DFT results

AgGeSbO5 (space group C2/c), electrons; HSE06 + SOC; Seebeck coefficient at 600 K (doping 1e+18 per cm³): -436 μV/K; Seebeck coefficient at 600 K (doping 1e+19 per cm³): -243 μV/K; Seebeck coefficient at 600 K (doping 1e+20 per cm³): -87 μV/K
iron trigallide (space group P4_2/mnm), free holes; r2SCAN + SOC (remark: The undoped crystal's own electrons and holes change the coefficient by 10 μV/K or more up to 10¹⁹ per cm³ at 600 K and up to 10²⁰ at 900 K, and the second set's often at heavier doping and lower temperature too. Those values, of which some even have their sign reversed, hang on the gap, and on giving electrons and holes the same relaxation time. HSE06 gives these bands a gap of 0.94 eV); Seebeck coefficient at 600 K (doping 1e+18 per cm³): 209 μV/K; Seebeck coefficient at 600 K (doping 1e+19 per cm³): 511 μV/K; Seebeck coefficient at 600 K (doping 1e+20 per cm³): 341 μV/K; Seebeck coefficient at 600 K (doping 1e+21 per cm³): 155 μV/K
orthorhombic sodium hydroxide, free holes; r2SCAN + SOC; Seebeck coefficient at 600 K (doping 1e+18 per cm³): 832 μV/K; Seebeck coefficient at 600 K (doping 1e+19 per cm³): 634 μV/K; Seebeck coefficient at 600 K (doping 1e+20 per cm³): 437 μV/K; Seebeck coefficient at 600 K (doping 1e+21 per cm³): 245 μV/K
Na(H3PO4)(HSO4) (space group P21), electrons; HSE06 + SOC; Seebeck coefficient at 600 K (doping 1e+18 per cm³): -500 μV/K; Seebeck coefficient at 600 K (doping 1e+19 per cm³): -304 μV/K; Seebeck coefficient at 600 K (doping 1e+20 per cm³): -128 μV/K
WPb2O5 (space group C2/m), conduction-band electrons; HSE06 + SOC; Seebeck coefficient at 600 K (doping 1e+18 per cm³): -612 μV/K; Seebeck coefficient at 600 K (doping 1e+19 per cm³): -414 μV/K; Seebeck coefficient at 600 K (doping 1e+20 per cm³): -219 μV/K; Seebeck coefficient at 600 K (doping 1e+21 per cm³): -54 μV/K
TaSiAs (space group P4/nmm), conduction-band electrons; r2SCAN + SOC (remark: The undoped crystal's own electrons and holes change the coefficient by 10 μV/K or more up to 10²¹ per cm³ at 300 K, up to 10²¹ at 600 K and up to 10²¹ at 900 K, and the second set's often at heavier doping and lower temperature too. Those values, of which some even have their sign reversed, hang on the overlap, and on giving electrons and holes the same relaxation time. r2SCAN can close a real gap. HSE06 gives these bands no gap); Seebeck coefficient at 600 K (doping 1e+18 per cm³): 0 μV/K; Seebeck coefficient at 600 K (doping 1e+19 per cm³): -1 μV/K; Seebeck coefficient at 600 K (doping 1e+20 per cm³): -2 μV/K; Seebeck coefficient at 600 K (doping 1e+21 per cm³): -18 μV/K
Sr7SnB6O18 (space group R-3), free holes; r2SCAN + SOC (remark: The holes are so heavy that they may hop rather than move in bands, which the calculation assumes); Seebeck coefficient at 600 K (doping 1e+18 per cm³): 845 μV/K; Seebeck coefficient at 600 K (doping 1e+19 per cm³): 647 μV/K; Seebeck coefficient at 600 K (doping 1e+20 per cm³): 448 μV/K; Seebeck coefficient at 600 K (doping 1e+21 per cm³): 251 μV/K
SrSe2 (space group I4/mcm), free holes; r2SCAN + SOC (remark: The undoped crystal's own electrons and holes change the coefficient by 10 μV/K or more up to 10¹⁸ per cm³ at 900 K, and the second set's often at heavier doping and lower temperature too. Those values hang on the gap, and on giving electrons and holes the same relaxation time. r2SCAN usually makes a gap too narrow. HSE06 gives these bands a gap of 1.47 eV); Seebeck coefficient at 600 K (doping 1e+18 per cm³): 525 μV/K; Seebeck coefficient at 600 K (doping 1e+19 per cm³): 329 μV/K; Seebeck coefficient at 600 K (doping 1e+20 per cm³): 151 μV/K; Seebeck coefficient at 600 K (doping 1e+21 per cm³): 53 μV/K
AuYSrSe3 (space group P2_1/m), free holes; r2SCAN + SOC (remark: The undoped crystal's own electrons and holes change the coefficient by 10 μV/K or more up to 10¹⁹ per cm³ at 600 K and up to 10¹⁹ at 900 K, and the second set's often at heavier doping and lower temperature too. Those values, of which some even have their sign reversed, hang on the gap, and on giving electrons and holes the same relaxation time. r2SCAN usually makes a gap too narrow. HSE06 gives these bands a gap of 0.91 eV); Seebeck coefficient at 600 K (doping 1e+18 per cm³): 70 μV/K; Seebeck coefficient at 600 K (doping 1e+19 per cm³): 374 μV/K; Seebeck coefficient at 600 K (doping 1e+20 per cm³): 204 μV/K; Seebeck coefficient at 600 K (doping 1e+21 per cm³): 36 μV/K
SnZrS3 (space group Pnma), free holes; r2SCAN + SOC (remark: The undoped crystal's own electrons and holes change the coefficient by 10 μV/K or more up to 10¹⁸ per cm³ at 900 K, and the second set's often at heavier doping and lower temperature too. Those values hang on the gap, and on giving electrons and holes the same relaxation time. r2SCAN usually makes a gap too narrow. HSE06 gives these bands a gap of 1.52 eV); Seebeck coefficient at 600 K (doping 1e+18 per cm³): 599 μV/K; Seebeck coefficient at 600 K (doping 1e+19 per cm³): 402 μV/K; Seebeck coefficient at 600 K (doping 1e+20 per cm³): 210 μV/K; Seebeck coefficient at 600 K (doping 1e+21 per cm³): 59 μV/K
trirutile lithium hexafluorogermanate, free holes; r2SCAN + SOC; Seebeck coefficient at 600 K (doping 1e+18 per cm³): 757 μV/K; Seebeck coefficient at 600 K (doping 1e+19 per cm³): 559 μV/K; Seebeck coefficient at 600 K (doping 1e+20 per cm³): 362 μV/K; Seebeck coefficient at 600 K (doping 1e+21 per cm³): 179 μV/K
MgSr2P2 (space group Cmc2_1), free holes; HSE06 + SOC; Seebeck coefficient at 600 K (doping 1e+18 per cm³): 637 μV/K; Seebeck coefficient at 600 K (doping 1e+19 per cm³): 440 μV/K; Seebeck coefficient at 600 K (doping 1e+20 per cm³): 256 μV/K; Seebeck coefficient at 600 K (doping 1e+21 per cm³): 109 μV/K